We ran PET-MAD-S 1.6 (machine-learned potential) on GaGe11 in #8 (remark: doubtful: it relaxed to a cell whose proportions differ from the given one's by over 8%) and found that its shear modulus (Hill average) is 27.94 GPa, its Young's modulus (Hill average) is 72.55 GPa, its Poisson's ratio (Hill average) is 0.298, its longitudinal speed of sound in a polycrystal is 3.902 km/s, its transverse speed of sound in a polycrystal is 2.092 km/s and its elastic Debye temperature is 261.4 K. When TaVO5 in P2/m is calculated with r2SCAN+rVV10, the computed band gap is 0.76 eV. We ran GGA-PBE on CdPbSSe in #160 ((0001) biaxial strain, ε = +0.8%) and found that its energy relative to the unstrained cell is 0.800 meV/atom and its mean in-plane stress, positive in tension is 0.674 GPa. We ran r2SCAN+rVV10 on Pt2SSe3 in #10 and found that its density of states within about 0.4 eV of the Fermi level is 0.181 states/eV per atom. When HfZrSe4 in #119 is calculated with MACE-MPA-0 (machine-learned potential), the lowest optical phonon at the zone centre (negative if imaginary) is -46.54 cm⁻¹. We ran HSE on an ultrathin sheet of GeSe and found that its computed band gap is 1.54 eV. When NaBiO2 in C2/c is calculated with GGA-PBE, the hole mass (harmonic mean over directions) is 0.670 m_e. We ran GGA-PBEsol on LiMgPt4 in #174 and found that its lattice constant a is 4.740 Å, its lattice constant c is 4.527 Å, its density is 15.30 g/cm³, its mean distance to the nearest neighbour is 2.723 Å, its shortest distance from Mg to its first shell of neighbours is 2.737 Å and its longest distance from Mg to its first shell of neighbours is 2.768 Å. We ran GGA-PBE on a sheet of SnPtS4 and found that its computed band gap is 1.23 eV. We ran Stillinger-Weber (force field) on Cd3HgSTe3 in #44 and found that its transverse speed of sound in a polycrystal is 1.840 km/s and its elastic Debye temperature is 193.8 K. We ran LDA on LuCoTeSe in #156 (fixed ScCoTeSe cell) and found that its density of states within about 0.2 eV of the Fermi level is 0.661 states/eV per atom and its mean Fermi velocity is 3.469 10⁵ m/s. When Sb2S2Te in #139 (external pressure of 3 GPa) is calculated with PBE+D3(BJ) (remark: doubtful), the density of states within about 0.2 eV of the Fermi level is 0.113 states/eV per atom.